DFT results

Calculations on the v$_{\mathrm{P}}$–v$_{\mathrm{Ga}}$ center in 3C-GaP (charge +2, spin 1, about Cs symmetry, nucleus: P with 3 Ga at 2.35 to 2.36 Å, 3.67 Å from the atom with the most spin, mean of 2 alike) with HSE06 (remark: the isotropic part lacks core polarization) yield a ³¹P Fermi contact hyperfine constant of 252 MHz and a dipolar ³¹P hyperfine coupling T (A∥ = A$_{iso}$ + 2T) of 69.8 MHz.

Calculations on O on P's site in zinc-blende InP in F-43m (charge 0, spin 1/2, about Td symmetry, nucleus: P with 4 In at 2.56 to 2.57 Å, 8.32 Å from the atom with the most spin, mean of 12 alike) with r2SCAN on HSE06 geometries (remark: the isotropic part lacks core polarization) yield a ³¹P Fermi contact hyperfine constant of 27.2 MHz and a dipolar ³¹P hyperfine coupling T (A∥ = A$_{iso}$ + 2T) of 1.86 MHz.